PET-OMAD-S (machine-learned potential) run on AuLi2 [No. 62] finished: energy relative to the Immm structure = 10.27 meV/atom